DFT results

| Formula | Space group | System | Method | Remark | Result |
|---|---|---|---|---|---|
| CoSi | P213 | interstitial C, another low site, C next to 3 Co and 3 Si, 1.77 Å from the nearest ideal Si site | r²SCAN | rough, from a coarse k-mesh | relaxation volume ΔV_rel 8.8 Å^3 |
| Al(CH₃CH(CH₂)CH₃)2Cp adsorbate on the (110) face of RhAl terminated by aluminum and rhodium | - | - | optB88-vdW//rev-vdW-DF2 | the same calculation in rev-vdW-DF2 missed its lab check on binding energies; some starts fell apart, so it may be short-lived | harmonic free energy of adsorption at 10 Pa and 200 °C -0.95 eV; harmonic free energy of adsorption at 10 Pa and 300 °C -0.62 eV; harmonic free energy of adsorption at 10 Pa and 400 °C -0.29 eV |
| N_O in low-density a-InGaZnO4 (5.53 g/cm³) | - | site average | DD-PBE0 | a learned potential made the glass; not checked against measurements, and a related check on crystals missed | charge-state transition level (+/-) under the CBM 1.34 eV; charge-state transition level (+/-) referenced to the VBM 2.27 eV |
| amorphous In-Zn oxide (In:Zn = 2:1) | - | Zn atom (bonded to 4 O at 1.90 to 2.14 Å), defect-free, quenched sample 1 | r2SCAN with semicore states | such values missed their lab check; a learned potential made the glass | ⁶⁷Zn NMR quadrupolar coupling parameter C_Q -26.0 MHz |
| the first transition state in the aqueous oxidation of the Si-H bond of SiH2F-H by peracetic acid | - | 3 further explicit waters, etchant at 1 mol/L, multistep oxidation; at this point: Si-O forms and H transfer | B3LYP-D4/C-PCM | - | r(Si–H_leaving) 1.479 angstrom; unsigned wavenumber of the imaginary mode 444 1/cm; r(Si–O, forming) 2.163 angstrom; entering group–reaction centre–leaving group angle 77 deg |
| gaseous MoCl3(NCMe) | - | name: (acetonitrile)trichloromolybdenum | ωB97M-V//ωB97X-D3(BJ) | not checked against measurements | vertical ionization potential 7.95 eV; adiabatic ionization energy 7.04 eV; EA_vert 1.32 eV; EA (adiabatic) 2.30 eV; anion vertical detachment energy 2.85 eV |
| Ir(111) with 1.0 F per nm² on its terrace | - | etch step *IrF3 + *F → IrF4(g) (the Ir is an adatom, and takes F from the terrace), 1.02 nm² cell | RPBE//r2SCAN+rVV10 | not checked against measurements | E_rxn to the adsorbed product state 0.62 eV; reaction energy, final state the adsorbed product in its most stable form found 0.43 eV |
| Si-H scission by HF (aq., Si(GeH3)F2-H cluster for SiGe) | - | 1 M etchant, 3 more waters treated explicitly, associative channel | ωB97M-V/SMD//B3LYP-D4 | this method missed its lab check; the change with temperature is unreliable | Gibbs free energy barrier at 80 °C (largest rise from the reactants or any preceding minimum) 64.8 kJ mol⁻¹; base-10 logarithm of the per-bond Eyring rate in s⁻¹ at 80 °C and an etchant concentration of 1 mol L⁻¹ 3.3 |